Simulation summary

Within transition-state theory on PBE0-D3(BJ), the gas-phase reaction NbH(OEt)4 → Nb(OEt)3 + EtOH (remark: not checked against measurements; the saddle lies below the separated products) is found to have a log10 of the high-pressure rate constant in s⁻¹ (200 °C) of -8.4, a log10 of the high-pressure rate constant in s⁻¹ (300 °C) of -4.5 and a log10 of the high-pressure rate constant in s⁻¹ (400 °C) of -1.8. Within transition-state theory on r2SCAN-D4//PBE0-D3(BJ), the gas-phase reaction Te(NEt2)2 → Te(NHEt)(NEt2) + C2H4 (remark: not checked against measurements) is found to have a log10 of the high-pressure rate constant in s⁻¹ (200 °C) of -13.0, a log10 of the high-pressure rate constant in s⁻¹ (300 °C) of -8.4 and a log10 of the high-pressure rate constant in s⁻¹ (400 °C) of -5.2. Within transition-state theory on ωB97M-V//PBE0-D3(BJ), the gas-phase reaction InCl2(NHtBu) → InCl2(NH2) + Me2C=CH2 (remark: not checked against measurements; unsure, as CCSD(T) disagrees; spin-contaminated) is found to have a log10 of the high-pressure rate constant in s⁻¹ (200 °C) of -19.4, a log10 of the high-pressure rate constant in s⁻¹ (300 °C) of -13.6 and a log10 of the high-pressure rate constant in s⁻¹ (400 °C) of -9.6. the gas-phase reaction Si(nPr)Cl3 → SiHCl3 + propene was studied in transition-state theory on ωB97M-V//PBE0-D3(BJ) (remark: not checked against measurements), where its log10 of the high-pressure rate constant in s⁻¹ (200 °C) equals -22.2, its log10 of the high-pressure rate constant in s⁻¹ (300 °C) equals -16.0 and its log10 of the high-pressure rate constant in s⁻¹ (400 °C) equals -11.6. the gas-phase reaction Si(OiPr)4 → SiH(OiPr)3 + Me2CO was studied in transition-state theory on r2SCAN-D4//PBE0-D3(BJ) (remark: not checked against measurements), where its log10 of the high-pressure rate constant in s⁻¹ (200 °C) equals -17.5, its log10 of the high-pressure rate constant in s⁻¹ (300 °C) equals -12.1 and its log10 of the high-pressure rate constant in s⁻¹ (400 °C) equals -8.2. the gas-phase reaction Si(NHEt)(OMe)3 → SiH(OMe)3 + HN=CHMe was studied in transition-state theory on CCSD(T)//PBE0-D3(BJ) (remark: not checked against measurements), where its log10 of the high-pressure rate constant in s⁻¹ (200 °C) equals -23.2, its log10 of the high-pressure rate constant in s⁻¹ (300 °C) equals -16.8 and its log10 of the high-pressure rate constant in s⁻¹ (400 °C) equals -12.4. Within transition-state theory on PBE0-D3(BJ), the gas-phase reaction Zr(NHtBu)(OMe)3 → Zr(NH2)(OMe)3 + Me2C=CH2 (remark: not checked against measurements) is found to have a log10 of the high-pressure rate constant in s⁻¹ (200 °C) of -17.7, a log10 of the high-pressure rate constant in s⁻¹ (300 °C) of -12.2 and a log10 of the high-pressure rate constant in s⁻¹ (400 °C) of -8.3. the gas-phase reaction Sc(OtBu)3 → Sc(OH)(OtBu)2 + Me2C=CH2 was studied in transition-state theory on PBE0-D3(BJ) (remark: not checked against measurements), where its log10 of the high-pressure rate constant in s⁻¹ (200 °C) equals -16.4, its log10 of the high-pressure rate constant in s⁻¹ (300 °C) equals -11.4 and its log10 of the high-pressure rate constant in s⁻¹ (400 °C) equals -7.8. Within transition-state theory on CCSD(T)//ωB97M-V, the gas-phase reaction GeH3Br → GeH2 + HBr (remark: not checked against measurements; the saddle lies below the separated products) is found to have a log10 of the high-pressure rate constant in s⁻¹ (200 °C) of -9.7, a log10 of the high-pressure rate constant in s⁻¹ (300 °C) of -5.5 and a log10 of the high-pressure rate constant in s⁻¹ (400 °C) of -2.6. the gas-phase reaction Li(NEtMe) → LiH + MeN=CHMe was studied in transition-state theory on PBE0-D3(BJ) (remark: not checked against measurements; the saddle lies below the separated products), where its log10 of the high-pressure rate constant in s⁻¹ (200 °C) equals 1.5, its log10 of the high-pressure rate constant in s⁻¹ (300 °C) equals 4.3 and its log10 of the high-pressure rate constant in s⁻¹ (400 °C) equals 6.2. the gas-phase reaction BH2I → BH + HI was studied in transition-state theory on ωB97M(2)//PBE0-D3(BJ) (remark: not checked against measurements; the saddle lies below the separated products), where its log10 of the high-pressure rate constant in s⁻¹ (200 °C) equals -31.0, its log10 of the high-pressure rate constant in s⁻¹ (300 °C) equals -23.0 and its log10 of the high-pressure rate constant in s⁻¹ (400 °C) equals -17.3. Within transition-state theory on ωB97M(2)//PBE0-D3(BJ), the gas-phase reaction Ti(NHEt)(NMe2)3 → TiH(NMe2)3 + HN=CHMe (remark: not checked against measurements; the saddle lies below the separated products) is found to have a log10 of the high-pressure rate constant in s⁻¹ (200 °C) of -7.4, a log10 of the high-pressure rate constant in s⁻¹ (300 °C) of -3.9 and a log10 of the high-pressure rate constant in s⁻¹ (400 °C) of -1.3. the gas-phase reaction AsH2(OMe) → AsH + MeOH was studied in transition-state theory on ωB97M-V//PBE0-D3(BJ) (remark: not checked against measurements; the products need a change of spin), where its log10 of the high-pressure rate constant in s⁻¹ (200 °C) equals -10.1, its log10 of the high-pressure rate constant in s⁻¹ (300 °C) equals -5.9 and its log10 of the high-pressure rate constant in s⁻¹ (400 °C) equals -3.0. the gas-phase reaction GeH3(NEtMe) → GeH2 + HNEtMe was studied in transition-state theory on r2SCAN-D4//PBE0-D3(BJ) (remark: not checked against measurements), where its log10 of the high-pressure rate constant in s⁻¹ (200 °C) equals -8.4, its log10 of the high-pressure rate constant in s⁻¹ (300 °C) equals -4.6 and its log10 of the high-pressure rate constant in s⁻¹ (400 °C) equals -1.9. Within transition-state theory on PBE0-D3(BJ), the gas-phase reaction BMe2(NEt2) → BMe2(NHEt) + C2H4 (remark: not checked against measurements) is found to have a log10 of the high-pressure rate constant in s⁻¹ (200 °C) of -24.3, a log10 of the high-pressure rate constant in s⁻¹ (300 °C) of -17.7 and a log10 of the high-pressure rate constant in s⁻¹ (400 °C) of -13.0. the gas-phase reaction ZrEt(NMe2)3 → ZrH(NMe2)3 + C2H4 was studied in transition-state theory on ωB97M-V//PBE0-D3(BJ) (remark: not checked against measurements), where its log10 of the high-pressure rate constant in s⁻¹ (200 °C) equals -2.8, its log10 of the high-pressure rate constant in s⁻¹ (300 °C) equals -0.1 and its log10 of the high-pressure rate constant in s⁻¹ (400 °C) equals 1.8. Within transition-state theory on PBE0-D3(BJ), the gas-phase reaction InH2(NMe2) → InH + HNMe2 (remark: not checked against measurements) is found to have a log10 of the high-pressure rate constant in s⁻¹ (200 °C) of -7.1, a log10 of the high-pressure rate constant in s⁻¹ (300 °C) of -3.4 and a log10 of the high-pressure rate constant in s⁻¹ (400 °C) of -0.9. Within transition-state theory on CCSD(T)//PBE0-D3(BJ), the gas-phase reaction Si(NMe2)4 → SiH(NMe2)3 + MeN=CH2 (remark: not checked against measurements) is found to have a log10 of the high-pressure rate constant in s⁻¹ (200 °C) of -24.2, a log10 of the high-pressure rate constant in s⁻¹ (300 °C) of -17.7 and a log10 of the high-pressure rate constant in s⁻¹ (400 °C) of -13.0. the gas-phase reaction InH2(NCO) → InH + HNCO was studied in transition-state theory on r2SCAN-D4//PBE0-D3(BJ) (remark: not checked against measurements), where its log10 of the high-pressure rate constant in s⁻¹ (200 °C) equals -6.2, its log10 of the high-pressure rate constant in s⁻¹ (300 °C) equals -2.7 and its log10 of the high-pressure rate constant in s⁻¹ (400 °C) equals -0.3. the gas-phase reaction GaCl2(NHEt) → GaCl2(NH2) + C2H4 was studied in transition-state theory on PBE0-D3(BJ) (remark: not checked against measurements), where its log10 of the high-pressure rate constant in s⁻¹ (200 °C) equals -19.0, its log10 of the high-pressure rate constant in s⁻¹ (300 °C) equals -13.4 and its log10 of the high-pressure rate constant in s⁻¹ (400 °C) equals -9.4. the gas-phase reaction As(OiPr)3 → AsH(OiPr)2 + Me2CO was studied in transition-state theory on ωB97M(2)//PBE0-D3(BJ) (remark: not checked against measurements), where its log10 of the high-pressure rate constant in s⁻¹ (200 °C) equals -10.3, its log10 of the high-pressure rate constant in s⁻¹ (300 °C) equals -6.2 and its log10 of the high-pressure rate constant in s⁻¹ (400 °C) equals -3.3. Within transition-state theory on r2SCAN-D4//PBE0-D3(BJ), the gas-phase reaction SnCl3(NEtMe) → SnCl3(NHMe) + C2H4 (remark: not checked against measurements) is found to have a log10 of the high-pressure rate constant in s⁻¹ (200 °C) of -13.1, a log10 of the high-pressure rate constant in s⁻¹ (300 °C) of -8.4 and a log10 of the high-pressure rate constant in s⁻¹ (400 °C) of -5.2. Within transition-state theory on ωB97M(2)//PBE0-D3(BJ), the gas-phase reaction BiH2(iBu) → BiH3 + Me2C=CH2 (remark: not checked against measurements; a lower saddle may have been missed) is found to have a log10 of the high-pressure rate constant in s⁻¹ (200 °C) of -11.6, a log10 of the high-pressure rate constant in s⁻¹ (300 °C) of -7.1 and a log10 of the high-pressure rate constant in s⁻¹ (400 °C) of -4.0. the gas-phase reaction GeH3(nPr) → GeH4 + propene was studied in transition-state theory on ωB97M(2)//ωB97M-V (remark: not checked against measurements), where its log10 of the high-pressure rate constant in s⁻¹ (200 °C) equals -24.8, its log10 of the high-pressure rate constant in s⁻¹ (300 °C) equals -18.1 and its log10 of the high-pressure rate constant in s⁻¹ (400 °C) equals -13.4. the gas-phase reaction Mg(OiPr)2 → Mg(OH)(OiPr) + propene was studied in transition-state theory on CCSD(T)//PBE0-D3(BJ) (remark: not checked against measurements), where its log10 of the high-pressure rate constant in s⁻¹ (200 °C) equals -16.1, its log10 of the high-pressure rate constant in s⁻¹ (300 °C) equals -10.9 and its log10 of the high-pressure rate constant in s⁻¹ (400 °C) equals -7.2. the gas-phase reaction ZnH(OtBu) → Zn + tBuOH was studied in transition-state theory on r2SCAN-D4//PBE0-D3(BJ) (remark: not checked against measurements), where its log10 of the high-pressure rate constant in s⁻¹ (200 °C) equals -13.6, its log10 of the high-pressure rate constant in s⁻¹ (300 °C) equals -8.8 and its log10 of the high-pressure rate constant in s⁻¹ (400 °C) equals -5.3. Within transition-state theory on CCSD(T)//PBE0-D3(BJ), the gas-phase reaction PbH4 → PbH2 + H2 (remark: not checked against measurements) is found to have a log10 of the high-pressure rate constant in s⁻¹ (200 °C) of -3.6, a log10 of the high-pressure rate constant in s⁻¹ (300 °C) of -0.4 and a log10 of the high-pressure rate constant in s⁻¹ (400 °C) of 1.8. Within transition-state theory on r2SCAN-D4//PBE0-D3(BJ), the gas-phase reaction AlH2Et → AlH3 + C2H4 (remark: not checked against measurements; the saddle lies below the separated products) is found to have a log10 of the high-pressure rate constant in s⁻¹ (200 °C) of 1.0, a log10 of the high-pressure rate constant in s⁻¹ (300 °C) of 3.0 and a log10 of the high-pressure rate constant in s⁻¹ (400 °C) of 4.4. the gas-phase reaction RuHBr2 → RuBr + HBr was studied in transition-state theory on ωB97M(2)//PBE0-D3(BJ) (remark: not checked against measurements; the saddle lies below the separated products; spin-orbit coupling is treated only roughly), where its log10 of the high-pressure rate constant in s⁻¹ (200 °C) equals -7.0, its log10 of the high-pressure rate constant in s⁻¹ (300 °C) equals -2.9 and its log10 of the high-pressure rate constant in s⁻¹ (400 °C) equals -0.1. Within transition-state theory on CCSD(T)//PBE0-D3(BJ), the gas-phase reaction Sb(NEt2)3 → SbH(NEt2)2 + EtN=CHMe (remark: not checked against measurements) is found to have a log10 of the high-pressure rate constant in s⁻¹ (200 °C) of -14.8, a log10 of the high-pressure rate constant in s⁻¹ (300 °C) of -9.9 and a log10 of the high-pressure rate constant in s⁻¹ (400 °C) of -6.4. the gas-phase reaction SnH3(SiH3) → SnH2 + SiH4 was studied in transition-state theory on ωB97M-V//PBE0-D3(BJ) (remark: not checked against measurements), where its log10 of the high-pressure rate constant in s⁻¹ (200 °C) equals -2.7, its log10 of the high-pressure rate constant in s⁻¹ (300 °C) equals 0.1 and its log10 of the high-pressure rate constant in s⁻¹ (400 °C) equals 2.0. the gas-phase reaction InH2Et → InH + C2H6 was studied in transition-state theory on CCSD(T)//PBE0-D3(BJ) (remark: not checked against measurements), where its log10 of the high-pressure rate constant in s⁻¹ (200 °C) equals -11.2, its log10 of the high-pressure rate constant in s⁻¹ (300 °C) equals -6.9 and its log10 of the high-pressure rate constant in s⁻¹ (400 °C) equals -3.9.